Cr2W (No. 227)
functional: DFT-r2SCAN
computed bandgap energy: 0.0 eV

BaZn2P2 (P-3m1)
functional: DFT-HSE06
computed bandgap energy: 1.2 eV

Na3Nd2PrTe6 (No. 12)
functional: DFT-HSE06
remark: 4f levels left out
computed bandgap energy: 1.7 eV

CaHf(PO4)2 (Pnma)
functional: DFT-HSE06
computed bandgap energy: 7.1 eV

Al2As2Fr2O7 (No. 44)
functional: DFT-HSE06
computed bandgap energy: 4.8 eV

CrS2Sn (No. 11)
functional: DFT-HSE06
computed bandgap energy: 0.0 eV

Ni9Si2Ta (No. 123)
functional: DFT-r2SCAN
computed bandgap energy: 0.0 eV

C4H5N2O3P (No. 14)
functional: DFT-HSE06
computed bandgap energy: 4.2 eV

CeF6LiNa (No. 163)
functional: DFT-HSE06
computed bandgap energy: 5.3 eV

CaRuVO6 (P-31c)
functional: DFT-HSE06
computed bandgap energy: 2.4 eV

ClLi5S2 (No. 14)
functional: DFT-HSE06
computed bandgap energy: 4.8 eV

C12H14BiBr5N2 (No. 14)
functional: DFT-HSE06
computed bandgap energy: 2.2 eV

AlSe8V4 (No. 216)
functional: DFT-HSE06
computed bandgap energy: 0.5 eV

CoH6LaNi (No. 187)
functional: DFT-HSE06
computed bandgap energy: 0.0 eV

H6KMg2Rb (No. 123)
functional: DFT-HSE06
computed bandgap energy: 3.4 eV

Ca10O24P6S (No. 147)
functional: DFT-r2SCAN
computed bandgap energy: 4.4 eV